{"compound": "ZnTiCSe", "space_group": "R3m", "method": "r2SCAN meta-GGA", "formation energy per atom [eV per atom]": -0.14}
{"compound": "ordered CdSe0.5Te0.5", "space_group": "R3m", "method": "DFT (PBEsol)", "formation energy per atom [eV per atom]": -0.46}
{"compound": "NiAl2Li3O6", "space_group": "C2/m", "method": "DFT (PBEsol)", "formation energy per atom [eV per atom]": -2.34}
{"compound": "SnNbSr2O6", "space_group": "P4/mmm", "method": "LAK", "remark": "doubtful: it includes the strain energy of another functional's geometry", "formation energy per atom [eV per atom]": -2.79}